{"compound": "α-cristobalite SiO2(101) surface with 4.9 single silanol groups per nm²", "system": "surface O atom (bonded to Si, and to Hf of the adsorbate; 0.4 Å below the adsorbate-free surface's top heavy atom) beside the adsorbed product of the step O-HfCl3* + iPrOH → O-HfCl2(OiPr)* + HCl (earlier: HfCl4 binds at O-H and loses Cl as HCl), coverage 0.61 per nm²", "method": "HSE06 ΔSCF on r2SCAN+rVV10 geometries", "remark": "its lab check passed, but had no case like this; the product may have lower forms", "O 1s core ionization energy (relative to the vacuum level of the surface with no adsorbate, calibrated using one experimental peak) [eV]": 537.02, "ΔBE(O 1s) vs. the substrate peak [eV]": -0.93}
{"compound": "hydroxylated monoclinic HfO2(-111) surface (2.3 terminal OH/nm², 2.3 bridging OH/nm²)", "system": "O atom (bonded to H and C, and to Hf of the surface; donating an H bond to O) of intact adsorbed iPrOH, coverage 0.76 per nm²", "method": "PBEsol ΔSCF on r2SCAN+rVV10 geometries", "remark": "its lab check passed, but had no case like this", "O 1s core ionization energy (relative to the vacuum level of the surface with no adsorbate, calibrated using one experimental peak) [eV]": 537.63, "ΔBE(O 1s) vs. the substrate peak [eV]": 2.29}
{"compound": "hydroxylated α-Al2O3(0001), with 15.3 bridging OH per nm²", "system": "surface O atom (bonded to H and 2 Al, and to Al of the adsorbate; donating 2 H bonds to O; 0.1 Å above the adsorbate-free surface's top heavy atom) beside intact adsorbed AlF3, coverage 0.73 per nm²", "method": "PBEsol ΔSCF on r2SCAN+rVV10 geometries", "remark": "its lab check passed, but had no case like this", "O 1s core ionization energy (relative to the vacuum level of the surface with no adsorbate, calibrated using one experimental peak) [eV]": 536.96, "ΔBE(O 1s) vs. the substrate peak [eV]": 2.62}